Calculated properties

DFT-PBEsol predicts that LaHfGe (Fmmm) has a volume of 24.1 Å3/atom.
DFT-PBEsol gives In3Ga2N4As (R3m) (+2.25% uniaxial strain along [0001], other dimensions held) a DOS within ~0.2 eV of EF of 0.043 states/eV per atom, an E_strained − E_unstrained of 5.706 meV/atom and a stress along the uniaxial loading direction (positive for tension) of 5.027 GPa.
DFT-PBEsol gives BeCu2SnTe4 (I-4) a G_VRH of 25.58 GPa, a Hill Young's modulus EH of 66.60 GPa, an elastic stiffness c11 of 78.79 GPa, an elastic stiffness c12 of 45.39 GPa, an elastic stiffness c13 of 44.38 GPa and an elastic stiffness c33 of 77.64 GPa.
DFT-PBEsol gives LiScRhSb (F-43m) a hole conductivity effective mass (directional harmonic mean) of 0.377 m_0, a G_VRH of 62.23 GPa, a Hill Young's modulus EH of 159.0 GPa, an elastic stiffness c11 of 170.4 GPa and an elastic stiffness c12 of 93.77 GPa.
DFT-r2SCAN gives TiAl3 (Pmmm) (in the NiAl3 lattice) a DOS within ~0.2 eV of EF of 0.485 states/eV per atom, a Fermi-surface average of vF of 3.494 10⁵ m/s, an unscreened plasma energy averaged over polarisation directions of 4.079 eV and a (ρλ)_avg over directions of 14.95 10⁻¹⁶ Ω m².
DFT-HSE06 predicts that BaRh2AsP (I4mm) has a formation energy per atom of -1.08 eV atom⁻¹.
DFT-PBEsol predicts that BaCdIn3 (I-4m2) has a mass density of 6.965 g/cc, an avg. NN distance rNN of 3.030 angstrom, an a of 4.813 angstrom, a cell parameter along the c axis of 12.23 angstrom and a mean distance between the cadmium site and the 4 closest atoms of 2.918 angstrom.
DFT-HSE06 gives Ta2Ti2C3 (R3m) a calculated band gap Eg of 0.00 eV.